First-principles data

We ran r2SCAN+SOC on n-type conduction in copper tungsten sulfide (Cu2WS4) in P-42m, tetragonal and found that its Seebeck coefficient S at T = 900 K and doping concentration 1e+18 cm⁻³ is -724 μV/K, its Seebeck coefficient S at T = 900 K and doping concentration 1e+19 cm⁻³ is -530 μV/K, its Seebeck coefficient S at T = 900 K and doping concentration 1e+20 cm⁻³ is -334 μV/K and its Seebeck coefficient S at T = 900 K and doping concentration 1e+21 cm⁻³ is -152 μV/K.

We ran r²SCAN on CdSiN2 in I-42d (at 300 K) and found that its cubic anharmonicity of the forces at classical thermal amplitudes as a percentage of the harmonic term is 13, its percentage contribution of four-phonon processes to the scattering of heat-carrying phonons is 5 and its percentage contribution of tunneling to thermal conductivity is 1.

When Y2LaN3 in C2/m, monoclinic is calculated with r2SCAN+SOC (remark: The undoped crystal's own electrons and holes change the coefficient by 10 μV/K or more up to 10¹⁸ per cm³ at 600 K and up to 10¹⁹ at 900 K, and the second set's often at heavier doping and lower temperature too. Those values, of which some even have their sign reversed, hang on the gap, and on giving electrons and holes the same relaxation time. r2SCAN usually makes a gap too narrow. HSE06 gives these bands a gap of 1.04 eV), the intrinsic Seebeck coefficient along the direction of highest electrical conductivity at 300 K is -571 μV/K, the intrinsic Seebeck coefficient along the direction of highest electrical conductivity at 600 K is -271 μV/K, the intrinsic Seebeck coefficient along the direction of highest electrical conductivity at 900 K is -196 μV/K, the 300 K undoped thermopower along the axis of second-highest σ is -568 μV/K, the 600 K undoped thermopower along the axis of second-highest σ is -156 μV/K and the 900 K undoped thermopower along the axis of second-highest σ is -130 μV/K.

We ran r2SCAN+rVV10 on ZrCaK2Se4 in P2/m, monoclinic (temp. 300 K) and found that its phononic part of the thermal conductivity is 2.9 W m-1 K-1, its kL (no isotope scattering) is 2.9 W m-1 K-1, its κ_lat (grain size 100 nm) is 2.4 W m-1 K-1, its thermal diffusivity α (lattice only) is 2.0 mm²/s, its ρc_v is 1.45 MJ/(m³ K) and its heat-capacity-weighted mean anharmonic linewidth relative to frequency (%) is 2.2.

When HfFe6Ge6-type Sn6V6Lu is calculated with PBEsol+SOC, the ħΩ_p is 1.8 eV, the rms Fermi velocity √⟨v_F²⟩ is 0.29 ×10⁶ m/s, the electronic density of states N(EF) for both spin directions is 0.26 per eV per atom, the electron–phonon coupling constant λ is 0.25, the transport electron-phonon coupling constant is 0.35 and the λtr-weighted median phonon energy is 5.0 meV.

We ran HSE06+SOC on Sn3TeSeS in P21/m, monoclinic and found that its undoped Seebeck coefficient at 300 K in the density-of-states scattering model is -654 μV/K, its undoped Seebeck coefficient at 600 K in the density-of-states scattering model is -426 μV/K and its undoped Seebeck coefficient at 900 K in the density-of-states scattering model is -311 μV/K.

We ran r2SCAN+SOC on n-type conduction in potassium manganate(VII) (KMnO4) in Pnma, orthorhombic (remark: The electrons are so heavy that they may hop rather than move in bands, which the calculation assumes) and found that its Seebeck coefficient S at T = 600 K and doping concentration 1e+18 cm⁻³ is -832 μV/K, its Seebeck coefficient S at T = 600 K and doping concentration 1e+19 cm⁻³ is -634 μV/K, its Seebeck coefficient S at T = 600 K and doping concentration 1e+20 cm⁻³ is -435 μV/K and its Seebeck coefficient S at T = 600 K and doping concentration 1e+21 cm⁻³ is -237 μV/K.

When GaSiTe3 in P-31m, trigonal is calculated with r2SCAN+rVV10, the rms vibrational amplitude of gallium along a single axis at T = 298 K is 0.150 Å, the rms vibrational amplitude of silicon along a single axis at T = 298 K is 0.122 Å and the rms vibrational amplitude of tellurium along a single axis at T = 298 K is 0.128 Å.

We ran r2SCAN+SOC on ThB6 in Pm-3m (remark: The undoped crystal's own electrons and holes change the coefficient by 10 μV/K or more up to 10²¹ per cm³ at 300 K, up to 10²¹ at 600 K and up to 10²¹ at 900 K, and the second set's often at heavier doping and lower temperature too. Those values, of which some even have their sign reversed, hang on the overlap, and on giving electrons and holes the same relaxation time. r2SCAN can close a real gap) and found that its electrical conductivity per relaxation time σ/τ of the undoped material at 300 K is 850 ×10¹⁸ per Ω m s, its electrical conductivity per relaxation time σ/τ of the undoped material at 600 K is 850 ×10¹⁸ per Ω m s and its electrical conductivity per relaxation time σ/τ of the undoped material at 900 K is 840 ×10¹⁸ per Ω m s.

We ran HSE06+SOC on In4SeS5 in Pmmn, orthorhombic and found that its undoped Seebeck coefficient at 900 K in the density-of-states scattering model is -683 μV/K.

We ran r²SCAN on V2TiO7 in Pa-3, cubic and found that its frequency of the strongest IR mode is 769 cm-1, its band strength A of the most intense IR absorption is 11011 km/mol, its sum of infrared (IR) band intensities is 27873 km/mol and its highest longitudinal-optic (LO) polar mode frequency is 1029 cm-1.

When holes in Hf2TiO6 in P42/mnm is calculated with r2SCAN+SOC, the Seebeck coefficient S at T = 900 K and doping concentration 1e+18 cm⁻³ is 728 μV/K, the Seebeck coefficient S at T = 900 K and doping concentration 1e+19 cm⁻³ is 530 μV/K, the Seebeck coefficient S at T = 900 K and doping concentration 1e+20 cm⁻³ is 334 μV/K and the Seebeck coefficient S at T = 900 K and doping concentration 1e+21 cm⁻³ is 153 μV/K.

When p-type carriers in CdLi2GeO4 in Pmn21, orthorhombic is calculated with r2SCAN+SOC, the Seebeck coefficient S at T = 600 K and doping concentration 1e+18 cm⁻³ is 824 μV/K, the Seebeck coefficient S at T = 600 K and doping concentration 1e+19 cm⁻³ is 626 μV/K, the Seebeck coefficient S at T = 600 K and doping concentration 1e+20 cm⁻³ is 428 μV/K and the Seebeck coefficient S at T = 600 K and doping concentration 1e+21 cm⁻³ is 233 μV/K.

When holes in Hg3BeTe4 in P-43m is calculated with HSE06+SOC, the peak relaxation-time-normalized power factor at 300 K is 6.5 ×10¹⁰ W/(m K² s), the peak relaxation-time-normalized power factor at 600 K is 18 ×10¹⁰ W/(m K² s) and the peak relaxation-time-normalized power factor at 900 K is 35 ×10¹⁰ W/(m K² s).

We ran r2SCAN+SOC on p-type carriers in BeCdSe2 in Pna21, orthorhombic and found that its peak relaxation-time-normalized power factor at 300 K is 5.7 ×10¹⁰ W/(m K² s), its peak relaxation-time-normalized power factor at 600 K is 16 ×10¹⁰ W/(m K² s) and its peak relaxation-time-normalized power factor at 900 K is 26 ×10¹⁰ W/(m K² s).

We ran HSE06+SOC on p-type carriers in Ga4AsP3 in P-43m, cubic and found that its Seebeck coefficient S at T = 600 K and doping concentration 1e+18 cm⁻³ is 592 μV/K, its Seebeck coefficient S at T = 600 K and doping concentration 1e+19 cm⁻³ is 395 μV/K, its Seebeck coefficient S at T = 600 K and doping concentration 1e+20 cm⁻³ is 214 μV/K and its Seebeck coefficient S at T = 600 K and doping concentration 1e+21 cm⁻³ is 80 μV/K.